Cu3Fe6Ni2Pd in #123, (001) plane strained biaxially by -0.75% / PET-OMat-S (machine-learned potential) / strain energy 0.848 meV/atom / ⟨σ∥⟩ (tension positive) -1.513 GPa
Nb12O29 in C2/m, +1.6% biaxial strain in the (100) plane, other dimensions held / SevenNet-l3i5 (machine-learned potential) / strain energy 7.781 meV/atom / ⟨σ∥⟩ (tension positive) 5.121 GPa
AsCu3S3Se in #8, (010)-plane biaxial strain: -2.25%, cell clamped out of plane / PBEsol / DOS near EF (about ±0.2 eV) 0.169 states/eV per atom / strain energy 11.97 meV/atom / ⟨σ∥⟩ (tension positive) -4.673 GPa
Nb5Pt in C2/m / PET-OMat-S (machine-learned potential) / minimum optical phonon frequency ω_min at the Γ point (imaginary modes negative) 98.57 cm-1
CoGaNi2 in #123, (001) plane strained biaxially by -1% / SevenNet-l3i5 (machine-learned potential) (remark: without LO-TO splitting) / highest optical phonon frequency at Γ 283 cm-1
GeO6TeY in #149 / r²SCAN / ΔHf -2.08 eV/atom
NbPd12Sb2Zr in #139, -0.8% [100] uniaxial strain / r²SCAN / cell parameter along the c axis 7.944 angstrom / theoretical density 11.11 g/cm3 / average nearest-neighbor distance 2.779 angstrom / shortest Zr–neighbor distance in the first coordination shell 2.801 angstrom / maximum distance from Zr to its first-shell neighbors 2.844 angstrom / average lateral strain 0.314 %
Mo2Re2S3Te5 in #156, at p = 1.5 GPa / r2SCAN+rVV10 / DOS near EF (about ±0.4 eV) 0.372 states/eV per atom / spin polarization ratio near the Fermi energy 24.15 % / maximum spin magnetic moment on a single atom 0.681 μ_B
HfSn2S4Se2 in C2/m / HSE06+D3 / mean atomic volume 24.3 Å^3/atom
As3CsCu2Mg2 in #47 / PBEsol / calculated VBM–CBM gap 0.00 eV
HgN2Sc6Zn in #155 / PET-OMat-S (machine-learned potential) / mean atomic volume 17.4 Å^3/atom
Hf4CoNi3Si4 in Pmm2 / HSE06 / mean atomic volume 16.2 Å^3/atom